Calculations on BeMn2N3 (beryllium manganese nitride) (I-4m2) with r2SCAN+rVV10 yield a magnetization M of 0.0 Bohr magnetons per atom.
With r2SCAN+U, we obtain for double perovskite Ba2MnMoO6 (Fm-3m) a magnetization M of 0.0 Bohr magnetons per atom.